Simulation summary

Q: What does LAK on r2SCAN geometries give for an O atom (bonded to 1 In and 2 Ga; 2.95 Å from the defect) (the lower in coupling of 2 such) at an O vacancy holding one H (charge +1; as H on metal; the missing O was bonded to 2 In and 1 Ga; nearest metals Ga at 1.9 Å, In at 2.7 Å, Ga at 3.0 Å, Ga at 3.2 Å and In at 3.2 Å) in amorphous In-Ga oxide (In:Ga = 1:2) (remark: such values missed their lab check; a learned potential made the glass)?
A: The quadrupole coupling C_Q of ¹⁷O is 4.74 MHz.